When orthorhombic Ba2BiSbSe5 (Cmc2_1, no. 36) is calculated with r²SCAN+rVV10, the quadrupole coupling size (Sb) is 108 MHz and the highest NQR line (Sb) is 32.3 MHz. We ran r²SCAN with spin–orbit coupling on tetragonal CaGe2Mn2 (I4/mmm, no. 139) and found that its orbital moments (spins along c, Mn) is 0.014 μB and its orbital moments (spins along a, Mn) is 0.013 μB. When rhombohedral CsF6Po (R-3m, no. 166) is calculated with r²SCAN, the volume is 20.2 Å³ per atom. We ran r²SCAN+rVV10 on a SiO2(10-10) (P3_221)/HfO2(110) (Fm-3m) stack and found that its work of separation is 2.75 J/m².